Simulation summary

We ran r²SCAN on PbInAu4Ag2Mg4 in No. 10 and found that its density is 10.36 g/cm^3, its mean distance to the closest neighbouring atom is 2.801 Å, its a-axis length is 5.874 Å, its length of lattice vector b is 4.687 Å, its length of lattice vector c is 8.287 Å and its lattice angle β of the conventional cell is 90.88 deg.
When Al3BAs3Sb in No. 38 (under uniaxial strain of -2% in the [001] direction) is calculated with r2SCANh, the calculated smallest direct gap is 1.491 eV.
We ran r2SCAN+rVV10 on ZnCuPdLa in No. 160 (ε_biax = -1% in the (0001) plane) and found that its density of states within about 0.2 eV of the Fermi energy is 0.576 states/eV per atom, its ⟨v_F⟩ is 5.173 10⁵ m/s, its strain energy per atom is 1.725 meV per atom and its average in-plane stress (tensile positive) is -1.369 GPa.
When TiNBr in R-3m (+0.75% biaxial strain in the (0001) plane) is calculated with HSE12, the calculated band gap is 1.76 eV.
When PdMn5 in No. 47 is calculated with r²SCAN (remark: doubtful: a missing or small moment may come from starting with too little spin, or none), the ΔE_f is 0.54 eV per atom.
When Cu3NiO6 in No. 65 is calculated with r²SCAN, the density of states within about 0.2 eV of the Fermi energy is 0.246 states/eV per atom, the spin polarization around the Fermi energy is -19.17 % and the max. atomic spin moment m_s is 0.950 μB.
When Co2AuSn in P4/mmm (+2% biaxial strain in the (100) plane) is calculated with r²SCAN, the density of states within about 0.2 eV of the Fermi energy is 0.600 states/eV per atom, the ⟨v_F⟩ is 4.444 10⁵ m/s, the spin polarization around the Fermi energy is -46.21 % and the max. atomic spin moment m_s is 1.751 μB.
We ran r²SCAN on SnInMgP in No. 99 and found that its average volume per atom is 25.8 A^3/atom.
We ran MACE-MPA-0 (machine-learned potential) on Sr2ZnBN3 in P4/mmm and found that its G_H is 11.61 GPa, its E_VRH is 33.34 GPa, its C11 is 152.8 GPa, its C12 is 31.27 GPa, its C13 is 71.97 GPa and its C33 is 117.5 GPa.
We ran GFN1-xTB (tight binding) on GeSi4C in No. 44 (under uniaxial strain of +0.8% in the [010] direction) and found that its average volume per atom is 18.6 A^3/atom.
We ran MS1 on GaIr2Ti in No. 139 (-3% strain along the [001] axis, no transverse cell relaxation) and found that its calculated band gap is 0.00 eV.
We ran r²SCAN on Fe2Co7Pt3 in Cm (-1% biaxial strain in the (001) plane) and found that its density of states within about 0.4 eV of the Fermi energy is 0.811 states/eV per atom, its spin polarization around the Fermi energy is -65.51 % and its max. atomic spin moment m_s is 3.000 μB.
When Pt5Co2SiGe3 in P3m1 is calculated with LDA (remark: doubtful: it includes the strain energy of another functional's geometry), the ΔE_f is -0.26 eV per atom.
When TaP in No. 189 is calculated with PET-MAD-S 1.6 (machine-learned potential), the ΔE_f is -0.33 eV per atom.
When CaVAsO6 in P312 is calculated with HSE, the density is 4.126 g/cm^3, the mean distance to the closest neighbouring atom is 1.892 Å, the a-axis length is 4.904 Å, the length of lattice vector c is 5.062 Å and the Ca-site bond length averaged over the 6 nearest neighbours is 2.401 Å.
We ran HSE on brownmillerite In2Sr2O5 in No. 46 and found that its calculated smallest direct gap is 2.343 eV.
When Ga2Mg2Te2Se3 in No. 164 is calculated with SevenNet-l3i5+D3(BJ) (machine-learned potential), the ΔE_f is -0.68 eV per atom.
When Sc5Sb4Se in I4/m is calculated with r²SCAN, the density of states within about 0.2 eV of the Fermi energy is 0.261 states/eV per atom, the G_H is 44.95 GPa, the E_VRH is 111.8 GPa, the C11 is 153.5 GPa, the C12 is 40.59 GPa and the C13 is 24.93 GPa.
When C2H8N4O3 in P21/c (at 1.5 GPa) is calculated with optB86b-vdW (remark: doubtful), the hole effective mass (harmonic mean over directions) is 3.298 m_e.
When SrCu2O2 in I41/amd is calculated with r2SCAN+D4, the hole effective mass (harmonic mean over directions) is 0.783 m_e.
We ran HSE on Mo5VGe2 in No. 115 (remark: doubtful: it includes the strain energy of another functional's geometry) and found that its ΔE_f is -0.25 eV per atom.
We ran GLLB-SC on Mg3Al2P4 in C2/c (at 6 GPa) and found that its hole effective mass (harmonic mean over directions) is 0.507 m_e.
When Ni2La3S6 in No. 139 ((001) plane strained biaxially by +2.4%, remaining dimensions unchanged) is calculated with optB86b-vdW, the calculated band gap is 0.00 eV.
When InNbTaSi in No. 164 is calculated with LDA, the calculated band gap is 0.00 eV.